First-principles data

| compound | space group | system | theory | calculated band gap [eV] |
|---|---|---|---|---|
| Cs2NiH4 | I4/mmm | - | HSEsol | 2.71 |
| Ti4Fe5Ga | P4/mmm | (110) surface, 8.2 Å film | PBEsol | 0.00 |
| Nb3VW3 | Cm | - | mBEEF | 0.00 |
| Mg4PdAu2 | R-3m | (0001) surface, 21.9 Å film | HSEsol | 0.00 |